Calculated properties

r2SCAN on HSE06 geometries run on β-gallia, Zn_Ga-S_O complex, charge 0, spin 1/2, on the Ga site with 4 O at a mean 1.84 Å and the O site with 3 Ga at a mean 1.91 Å, about Cs symmetry, nucleus: S with 1 Zn at 2.31 Å and 2 Ga at 2.31 to 2.32 Å, part of the defect and with the most spin (remark: this charge is never the stable one) finished: ³³S nuclear quadrupole coupling constant = -33.2 MHz, integrated spin magnetization in the atom's Voronoi volume = 0.667 electrons
DFT-HSE06 run on gallium(III) nitride, S_N-Li_Ga complex, charge +1, spin 1, about Cs symmetry, nucleus: S with 3 Ga at 2.26 to 2.29 Å and 1 Li at 2.29 Å, part of the defect, 3.13 Å from the atom with the most spin finished: ³³S nuclear quadrupole coupling constant = 4.60 MHz, electric field gradient asymmetry parameter = 0.15, integrated spin magnetization in the atom's Voronoi volume = 0.077 electrons, PAW-sphere s spin population of the atom = 0.007 electrons, l = 1 component of the spin population in the atom's PAW sphere = 0.053 electrons, Nd↑ − Nd↓ in the atom's PAW sphere = 0.001 electrons
DD-PBE0 on HSE06 geometries run on aluminium nitride, S_N-Li_Al complex, charge +2, spin 3/2, about C3v symmetry, nucleus: S with 3 Al at 2.27 Å and 1 Li at 2.30 Å, part of the defect, 2.98 Å from the atom with the most spin (remark: the ground state is unsure) finished: ³³S nuclear quadrupole coupling constant = -3.72 MHz, integrated spin magnetization in the atom's Voronoi volume = 0.169 electrons
PBEsol on HSE06 geometries run on 4H-carborundum, complex of a substitutional vanadium impurity at the Si site and a substitutional S impurity at the C site, 4H polytype, charge +1, spin 1, on the quasi-cubic site of C and the quasi-cubic site of Si, about C3v symmetry, nucleus: S with 3 Si at 2.18 Å and 1 V at 2.31 Å, part of the defect, 2.31 Å from the atom with the most spin finished: ³³S nuclear quadrupole coupling constant = 6.01 MHz, integrated spin magnetization in the atom's Voronoi volume = 0.058 electrons
DFT-HSE06 run on monoclinic hafnium dioxide, Y_Hf-S_O complex, charge 0, spin 1/2, on the O site with 3 Hf at a mean 2.08 Å, about C1 symmetry, nucleus: S with 2 O at 2.35 to 2.56 Å, 3 Hf at 2.44 to 2.76 Å and 1 Y at 2.90 Å, part of the defect and with the most spin (remark: this charge is never the stable one) finished: ³³S nuclear quadrupole coupling constant = -31.5 MHz, electric field gradient asymmetry parameter = 0.13, integrated spin magnetization in the atom's Voronoi volume = 0.560 electrons, PAW-sphere s spin population of the atom = 0.014 electrons, l = 1 component of the spin population in the atom's PAW sphere = 0.368 electrons, Nd↑ − Nd↓ in the atom's PAW sphere = 0.005 electrons
DD-PBE0 on HSE06 geometries run on zinc-blende GaP in F-43m, S on P's site next to S on P's site, charge +1, spin 1/2, about C2v symmetry, nucleus: S with 4 Ga at 2.38 to 2.53 Å, part of the defect, 2.53 Å from the atom with the most spin, mean of 2 alike (remark: this charge is never the stable one) finished: ³³S nuclear quadrupole coupling constant = 5.72 MHz, integrated spin magnetization in the atom's Voronoi volume = 0.099 electrons